First-principles data

According to r²SCAN+rVV10, the reaction O-H* + Ru(cymene)(chd) → O-Ru(cymene)(chd·H)* (Ru(cymene)(chd) = (1,3-cyclohexadiene)(p-cymene)ruthenium) at a full inhibitor layer of (dimethylamino)trimethylsilane (bound by SiMe3(NMe2) + H* → SiC3H9* + C2H7N; 2.8 per nm²) on a-SiO2 (4.1 OH/nm²) (slab cell with a surface area of 1.45 nm²) (remark: a spectator ligand has slipped on or left its metal; one patch of a glass that a learned potential made; the slab has a lower form) has a d(H–C) of the reacting pair at the TS of 1.70 Å, a d(Ru–O) of the reacting pair at the TS of 2.32 Å, a d(O–H) of the reacting pair at the TS of 1.42 Å and a d(Ru–C) of the reacting pair at the TS of 2.18 Å.